| crystal | space group | system | theory | remark | mean atomic volume [Å³/atom] |
|---|---|---|---|---|---|
| Co3MoW2 | Pmm2, orthorhombic | under an applied pressure of 3 GPa | r²SCAN | - | 12.8 |
| PbClI | Pnma | - | rev-vdW-DF2 | doubtful: two programs disagree under rev-vdW-DF2 | 30.1 |
| Ga7As6Sb | R3m | - | GFN1-xTB (tight binding) | - | 24.8 |
| Pt2S3Se3Zr | P3m1, trigonal | - | rev-vdW-DF2 | - | 21.1 |